Simulation summary

Formula	Space group	Method	Remark	Energy of mixing from Ga3AlO6 and In3AlO6 in the R3 structure [meV/atom]
indium gallium aluminum oxide InGa2AlO6	R3	PBE+D3(BJ)	doubtful: it includes the strain energy of another functional's geometry	19.99